Computed values

At the DFT-r2SCAN level, an In atom (neighbours O at 2.05, 2.09, 2.13 and 2.26 Å; nearest metal Ga at 3.19 Å; 2.76 Å from the defect) at an O vacancy (charge +2; the missing O was bonded to 1 In and 2 Ga; nearest metals Ga at 2.4 Å, Zn at 2.7 Å, Ga at 2.7 Å, In at 2.8 Å and Zn at 2.8 Å) in a-InGaZnO4 cooled at a rate of 3 × 10¹² K/s (remark: such values missed their lab check, which had only other elements; a learned potential made the glass; the sign means little, as η is near 1) shows a ¹¹⁵In nuclear quadrupole coupling constant (C_Q) of 277 MHz and an asymmetry parameter η of the electric field gradient tensor of 0.98.